amorphous InGaZnO4, O atom (bonded to 1 In and 2 Ga; to 1 In, 1 Ga and 1 Zn without the defect; 2.71 Å from the defect) at interstitial H (charge -1; as H on metal; nearest metals Zn at 1.7 Å, In at 1.9 Å, Zn at 2.6 Å, Zn at 3.4 Å and Ga at 3.4 Å) by r²SCAN (remark: such values missed their lab check; a learned potential made the glass; usually not the lowest form at this charge) -> quadrupole coupling C_Q of ¹⁷O 3.86 MHz, field-gradient asymmetry η 0.52
Ni(C2H5)Cl on Ni(111) by rev-vdW-DF2 -> net Bader charge on the adsorbate -0.33 e, work function change on adsorption (one adsorbate per 0.85 nm²) -0.51 eV, highest harmonic wavenumber of the adsorbate 2978 cm-1
CoSi (space group P213), free-standing 0.66 nm thick (100) film, 12 atomic layers, both faces Co/Si-terminated and cut 0.87 Å above the next Co/Si layer, with 5.2 N atoms/nm² adsorbed in an ordered layer on the top face by r²SCAN (remark: magnetic here, unlike the bulk, perhaps spuriously) -> height of N above the film's highest atom 0.52 Å, shortest distance from adsorbed N to Si 1.70 Å, shortest distance from adsorbed N to Co 2.07 Å
two-atom system of uncharged Ni and Rh in free space, lowest electronic state found, the interaction energy over the bare nuclei's repulsion by scalar-relativistic r2SCAN (remark: not checked against measurements) -> screening function (1.3 Å apart) 0.00179, screening function (1.4 Å apart) 0.00109, screening function (1.5 Å apart) 0.000610, screening function (1.6 Å apart) 0.000275, screening function (1.8 Å apart) -9.27e-05, screening function (2 Å apart) -0.000235
a-HfO2 functionalized with OH at 6.7 groups/nm², F atom (bonded to Hf; accepting an H bond from O) of intact adsorbed HfF4, coverage 0.84 per nm² by r2SCAN ΔSCF on r2SCAN+rVV10 geometries (remark: its lab check passed, but had no case like this; one small patch, and a learned potential made the glass) -> core-level F 1s binding energy (from the vacuum level of the adsorbate-free surface, calibrated to one measured line) 689.31 eV
EI fragmentation pathway NbH + e⁻ → Nb⁺ + H + 2e⁻ (gas phase) by ωB97M-V//ωB97X-D3(BJ) (remark: not checked against measurements; an atom's spin-orbit lowering may be too small) -> thermochemical threshold energy at 0 K 9.25 eV
CuI (space group No. 186) by optB88-vdW//rev-vdW-DF2 (remark: not checked against measurements) -> harmonic free energy of formation at 200 °C (from solid Cu and I2 gas at 1 bar) -0.213 eV/atom, harmonic free energy of formation at 300 °C (from solid Cu and I2 gas at 1 bar) -0.182 eV/atom, harmonic free energy of formation at 400 °C (from solid Cu and I2 gas at 1 bar) -0.152 eV/atom
bare Mo(110) surface, C atom (in C4O4W; bonded to O and W, and to 3 Mo of the surface; one of 3 alike) of the adsorbed product of the step W(CO)5* → W(CO)4* + CO* (earlier: W(CO)6 dissociates at its bond to CO), coverage 0.89 per nm² by r2SCAN ΔSCF on r2SCAN+rVV10 geometries (remark: its lab check passed, but had no case like this; the product may have lower forms) -> core-level C 1s binding energy (from the Fermi level, calibrated to one measured line) 284.57 eV